Calculated properties

Compound & Case & Theory & Remark & Result \\
\hline
aqueous cleavage of the Ga-O bond of Ga(OH)2(H2O)-OSn(OH)3 (a cluster model of an oxide of In, Ga, Zn or Sn, such as IGZO or ITO) by acid hydrolysis with H3O⁺ & 3 extra explicit H2O, [etchant] = 1 M, hydrolysis pathway & ωB97M-V/SMD//B3LYP-D4 & this method missed its lab check; includes the metal's uptake of water; the metal may hold too few waters; forms with a further bridge, which can be much lower, were left out & electronic energy of the transition state relative to the separated reactants (Ga-O breaks and H transfer) -117.0 kJ/mol; electronic energy of the post-reaction complex with respect to the separated reactants -130.7 kJ/mol \\
aqueous oxidation of the Ge-H bond of GeH$_2$(SiH$_3$)-H (a SiGe cluster model) by H$_2$O$_2$ with F⁻ & 1 mol dm⁻³ preassociated etchant, 3 further water molecules treated explicitly, oxidation in one elementary step & ωB97M-V/SMD//B3LYP-D4 & this method missed its lab check; probably too high, as this functional overestimates saddles with a long O-O bond & electronic energy of the transition state relative to the separated reactants (Ge-O forms, H-O forms, Ge-H breaks, O-O breaks and H transfer) 135.7 kJ/mol \\